Relaxed structures from a DFT study of CH2OH adsorbed on Rh(111) precovered with 1.3 hfac per nm²

They can include metastable forms and reference structures, such as a clean host or a free molecule. Learned potentials proposed many of the starting structures, and made any amorphous part.

A slab (C11F12H5O5Rh100), relaxed in rev-vdW-DF2 with the first 50 atoms held:
133
Lattice="13.4753 0 0 -6.7377 11.67 0 0 0 25" pbc="T T F"
Rh 0 1.556 6
Rh 2.695 1.556 6
Rh 5.39 1.556 6
Rh 8.085 1.556 6
Rh 10.78 1.556 6
Rh -1.347 3.89 6
Rh 1.348 3.89 6
Rh 4.043 3.89 6
Rh 6.738 3.89 6
Rh 9.433 3.89 6
Rh -2.695 6.224 6
Rh 0 6.224 6
Rh 2.695 6.224 6
Rh 5.39 6.224 6
Rh 8.085 6.224 6
Rh -4.043 8.558 6
Rh -1.347 8.558 6
Rh 1.348 8.558 6
Rh 4.043 8.558 6
Rh 6.738 8.558 6
Rh -5.39 10.892 6
Rh -2.695 10.892 6
Rh 0 10.892 6
Rh 2.695 10.892 6
Rh 5.39 10.892 6
Rh 1.348 0.778 8.2
Rh 4.043 0.778 8.2
Rh 6.738 0.778 8.2
Rh 9.433 0.778 8.2
Rh 12.128 0.778 8.2
Rh 0 3.112 8.2
Rh 2.695 3.112 8.2
Rh 5.39 3.112 8.2
Rh 8.085 3.112 8.2
Rh 10.78 3.112 8.2
Rh -1.347 5.446 8.2
Rh 1.348 5.446 8.2
Rh 4.043 5.446 8.2
Rh 6.738 5.446 8.2
Rh 9.433 5.446 8.2
Rh -2.695 7.78 8.2
Rh 0 7.78 8.2
Rh 2.695 7.78 8.2
Rh 5.39 7.78 8.2
Rh 8.085 7.78 8.2
Rh -4.043 10.114 8.2
Rh -1.347 10.114 8.2
Rh 1.348 10.114 8.2
Rh 4.043 10.114 8.2
Rh 6.738 10.114 8.2
Rh 1.35 2.338 10.349
Rh -2.704 9.327 10.345
Rh -4.05 11.661 10.349
Rh 5.383 0.005 10.353
Rh 8.092 0.001 10.353
Rh -1.33 2.316 10.39
Rh 4.015 2.334 10.404
Rh 6.734 2.34 10.353
Rh 9.44 2.343 10.384
Rh 0.014 4.659 10.385
Rh 2.704 4.674 10.351
Rh 5.385 4.67 10.364
Rh 8.081 4.672 10.374
Rh 10.766 4.653 10.369
Rh -1.351 6.991 10.351
Rh 1.344 7.005 10.353
Rh 4.058 7.008 10.352
Rh 6.76 6.993 10.425
Rh 9.428 6.992 10.362
Rh -0.032 9.323 10.394
Rh 2.695 9.338 10.353
Rh 5.403 9.336 10.376
Rh 8.077 9.306 10.399
Rh 4.067 11.653 10.393
Rh 6.739 11.658 10.362
Rh 2.672 1.545 12.549
Rh 8.073 1.539 12.52
Rh -0.007 1.634 12.541
Rh 5.393 1.561 12.522
Rh 10.78 1.553 12.523
Rh -1.354 3.907 12.518
Rh 6.695 3.872 12.518
Rh -2.658 6.207 12.546
Rh 0.016 6.246 12.514
Rh 5.368 6.215 12.525
Rh 2.702 6.272 12.503
Rh -4.025 8.623 12.536
Rh 1.328 8.574 12.521
Rh 4.006 8.562 12.516
Rh -2.663 10.934 12.504
Rh 0.009 10.912 12.527
Rh 2.68 10.899 12.527
Rh 9.43 3.876 12.585
Rh 1.358 3.957 12.573
Rh -1.368 8.572 12.602
Rh 6.739 8.559 12.574
Rh -5.366 10.891 12.56
Rh 4.009 3.903 12.66
Rh 8.098 6.21 12.749
Rh 5.399 10.908 12.771
O -2.796 8.279 14.25
O 1.241 1.302 14.267
C -3.003 6.916 14.467
C -5.696 11.597 14.485
C 3.373 3.892 14.638
O 9.134 4.171 14.571
O 6.456 8.857 14.566
O 1.933 3.831 14.695
C 9.015 6.619 14.664
C 6.324 11.3 14.688
C 8.463 5.296 14.758
C 5.773 9.976 14.76
H 1.662 2.893 14.892
H 3.684 4.848 15.082
H 8.439 7.425 15.138
H 12.495 0.425 15.19
H 3.812 3.027 15.155
F 6.552 3.976 15.348
F 3.838 8.675 15.317
F -3.459 11.447 15.35
F -0.787 6.877 15.387
C -2.055 6.429 15.579
C -4.762 11.158 15.622
F -2 5.087 15.683
C 7.248 5.101 15.679
F 6.38 6.136 15.659
C 4.562 9.767 15.681
F 3.722 10.828 15.71
F -4.842 9.849 15.909
F 1.661 0.174 16.758
F -2.469 6.914 16.778
F 4.994 9.552 16.944
F 7.669 4.943 16.953

A slab (C11F12H5O5Rh100), relaxed in rev-vdW-DF2 with the first 50 atoms held:
133
Lattice="13.4753 0 0 -6.7377 11.67 0 0 0 25" pbc="T T F"
Rh 0 1.556 6
Rh 2.695 1.556 6
Rh 5.39 1.556 6
Rh 8.085 1.556 6
Rh 10.78 1.556 6
Rh -1.347 3.89 6
Rh 1.348 3.89 6
Rh 4.043 3.89 6
Rh 6.738 3.89 6
Rh 9.433 3.89 6
Rh -2.695 6.224 6
Rh 0 6.224 6
Rh 2.695 6.224 6
Rh 5.39 6.224 6
Rh 8.085 6.224 6
Rh -4.043 8.558 6
Rh -1.347 8.558 6
Rh 1.348 8.558 6
Rh 4.043 8.558 6
Rh 6.738 8.558 6
Rh -5.39 10.892 6
Rh -2.695 10.892 6
Rh 0 10.892 6
Rh 2.695 10.892 6
Rh 5.39 10.892 6
Rh 1.348 0.778 8.2
Rh 4.043 0.778 8.2
Rh 6.738 0.778 8.2
Rh 9.433 0.778 8.2
Rh 12.128 0.778 8.2
Rh 0 3.112 8.2
Rh 2.695 3.112 8.2
Rh 5.39 3.112 8.2
Rh 8.085 3.112 8.2
Rh 10.78 3.112 8.2
Rh -1.347 5.446 8.2
Rh 1.348 5.446 8.2
Rh 4.043 5.446 8.2
Rh 6.738 5.446 8.2
Rh 9.433 5.446 8.2
Rh -2.695 7.78 8.2
Rh 0 7.78 8.2
Rh 2.695 7.78 8.2
Rh 5.39 7.78 8.2
Rh 8.085 7.78 8.2
Rh -4.043 10.114 8.2
Rh -1.347 10.114 8.2
Rh 1.348 10.114 8.2
Rh 4.043 10.114 8.2
Rh 6.738 10.114 8.2
Rh 1.354 2.338 10.347
Rh 2.711 4.674 10.348
Rh 4.046 7.01 10.346
Rh -4.047 11.661 10.349
Rh 0 -0.001 10.36
Rh 5.386 0.004 10.356
Rh 8.098 0.009 10.359
Rh 10.807 0.021 10.437
Rh -1.342 2.338 10.421
Rh 4.02 2.331 10.404
Rh 6.737 2.337 10.357
Rh 9.44 2.345 10.381
Rh 0.013 4.661 10.372
Rh 5.387 4.668 10.364
Rh 8.092 4.661 10.377
Rh 10.779 4.662 10.36
Rh -1.358 6.993 10.366
Rh 1.322 6.991 10.391
Rh 6.739 7.014 10.388
Rh 9.427 6.995 10.351
Rh -2.703 9.329 10.353
Rh -0.003 9.335 10.352
Rh 2.7 9.347 10.355
Rh 8.063 9.325 10.376
Rh 5.391 9.352 10.371
Rh 8.052 1.538 12.522
Rh 0.029 1.606 12.521
Rh 5.392 1.55 12.525
Rh -1.28 3.898 12.514
Rh 1.41 3.935 12.546
Rh 6.713 3.886 12.528
Rh 5.376 6.213 12.52
Rh 8.07 6.227 12.509
Rh 2.719 6.265 12.503
Rh -4.027 8.552 12.519
Rh -1.341 8.578 12.519
Rh 1.337 8.571 12.524
Rh 4.016 8.556 12.512
Rh -2.665 10.879 12.514
Rh 0.006 10.891 12.525
Rh 2.679 10.895 12.531
Rh 2.696 1.522 12.553
Rh 10.793 1.593 12.604
Rh 0.004 6.223 12.582
Rh -2.708 6.26 12.6
Rh 6.737 8.548 12.592
Rh -5.344 10.863 12.566
Rh 4.035 3.893 12.673
Rh 9.386 3.911 12.707
Rh 5.408 10.893 12.746
O 1.244 1.284 14.266
O -1.031 4.985 14.3
O 10.889 2.347 14.544
C -2.26 5.541 14.528
C -5.705 11.582 14.482
C 3.37 3.868 14.641
O 6.409 8.85 14.577
C 9.909 3.231 14.704
O 1.927 3.828 14.674
C 10.02 4.677 14.661
C 6.31 11.3 14.67
C 5.747 9.981 14.758
H 1.637 2.899 14.883
H 12.477 0.441 15.143
H 3.686 4.818 15.094
H 9.186 5.198 15.14
F 8.362 1.461 15.242
H 3.787 2.994 15.162
F 3.797 8.706 15.324
F -1.19 7.515 15.394
F -3.494 11.523 15.411
C 8.786 2.699 15.617
C -2.184 6.623 15.618
C -4.779 11.118 15.615
F 7.694 3.503 15.659
F -3.344 7.311 15.732
C 4.521 9.806 15.668
F 3.687 10.869 15.654
F -4.767 9.788 15.785
F 1.56 0.011 16.791
F -1.936 6.047 16.822
F 9.254 2.586 16.879
F 4.933 9.625 16.944

A slab (C11F12H5O5Rh100), relaxed in rev-vdW-DF2 with the first 50 atoms held:
133
Lattice="13.4753 0 0 -6.7377 11.67 0 0 0 25" pbc="T T F"
Rh 0 1.556 6
Rh 2.695 1.556 6
Rh 5.39 1.556 6
Rh 8.085 1.556 6
Rh 10.78 1.556 6
Rh -1.347 3.89 6
Rh 1.348 3.89 6
Rh 4.043 3.89 6
Rh 6.738 3.89 6
Rh 9.433 3.89 6
Rh -2.695 6.224 6
Rh 0 6.224 6
Rh 2.695 6.224 6
Rh 5.39 6.224 6
Rh 8.085 6.224 6
Rh -4.043 8.558 6
Rh -1.347 8.558 6
Rh 1.348 8.558 6
Rh 4.043 8.558 6
Rh 6.738 8.558 6
Rh -5.39 10.892 6
Rh -2.695 10.892 6
Rh 0 10.892 6
Rh 2.695 10.892 6
Rh 5.39 10.892 6
Rh 1.348 0.778 8.2
Rh 4.043 0.778 8.2
Rh 6.738 0.778 8.2
Rh 9.433 0.778 8.2
Rh 12.128 0.778 8.2
Rh 0 3.112 8.2
Rh 2.695 3.112 8.2
Rh 5.39 3.112 8.2
Rh 8.085 3.112 8.2
Rh 10.78 3.112 8.2
Rh -1.347 5.446 8.2
Rh 1.348 5.446 8.2
Rh 4.043 5.446 8.2
Rh 6.738 5.446 8.2
Rh 9.433 5.446 8.2
Rh -2.695 7.78 8.2
Rh 0 7.78 8.2
Rh 2.695 7.78 8.2
Rh 5.39 7.78 8.2
Rh 8.085 7.78 8.2
Rh -4.043 10.114 8.2
Rh -1.347 10.114 8.2
Rh 1.348 10.114 8.2
Rh 4.043 10.114 8.2
Rh 6.738 10.114 8.2
Rh 4.039 2.335 10.347
Rh 5.388 4.676 10.35
Rh -1.346 6.991 10.348
Rh -0.004 9.332 10.346
Rh 8.085 0.008 10.357
Rh 10.788 0.007 10.357
Rh -1.337 2.33 10.36
Rh 1.364 2.333 10.413
Rh 6.71 2.322 10.391
Rh 9.428 2.345 10.367
Rh 0.019 4.653 10.372
Rh 2.692 4.675 10.371
Rh 8.089 4.661 10.352
Rh 10.776 4.663 10.364
Rh -4.043 7.012 10.385
Rh 1.352 6.995 10.36
Rh 4.021 6.993 10.391
Rh 6.752 6.997 10.384
Rh -5.38 9.339 10.372
Rh -2.685 9.309 10.408
Rh 2.679 9.328 10.384
Rh 5.39 9.331 10.357
Rh -6.707 11.655 10.394
Rh -4.042 11.662 10.362
Rh -1.352 11.663 10.35
Rh -0.013 1.549 12.527
Rh 2.697 1.616 12.541
Rh 8.086 1.583 12.525
Rh 10.772 1.578 12.53
Rh -1.361 3.882 12.527
Rh 4.071 3.937 12.502
Rh 6.726 3.893 12.503
Rh -2.677 6.22 12.488
Rh -0.033 6.206 12.55
Rh 5.387 6.247 12.519
Rh 1.358 8.647 12.542
Rh 4.037 8.584 12.524
Rh 6.702 8.566 12.514
Rh -2.656 10.884 12.544
Rh 0.03 10.949 12.509
Rh 2.718 10.932 12.526
Rh 5.377 10.912 12.533
Rh 5.369 1.574 12.597
Rh 1.327 3.9 12.587
Rh 8.067 6.218 12.571
Rh -4.021 8.556 12.568
Rh -1.298 8.572 12.582
Rh 9.429 3.936 12.691
Rh 2.68 6.249 12.753
Rh -5.378 10.887 12.772
O 3.933 1.27 14.243
O 0.107 8.294 14.245
C 0.305 6.929 14.461
C -2.989 11.574 14.472
O 1.682 4.186 14.571
O -4.326 8.801 14.575
C 9.15 4.569 14.651
O 8.427 5.832 14.685
C 1.761 6.636 14.673
C -4.44 11.256 14.684
C 2.332 5.322 14.761
C -4.995 9.933 14.768
H 9.001 6.576 14.98
H 8.498 3.82 15.122
H 1.732 0.383 15.185
H 10.114 4.671 15.164
H 2.313 7.442 15.171
F 4.314 4.086 15.298
F 6.53 8.658 15.326
F -0.744 11.439 15.324
F -1.922 6.878 15.372
C -0.639 6.452 15.578
C -2.04 11.122 15.595
F -0.682 5.111 15.706
C 3.561 5.153 15.669
F 4.368 6.242 15.685
C 7.27 9.74 15.691
F 6.445 10.81 15.73
F -2.099 9.802 15.834
F 4.373 0.093 16.749
F -0.249 6.963 16.771
F 3.153 4.931 16.939
F 7.703 9.511 16.953
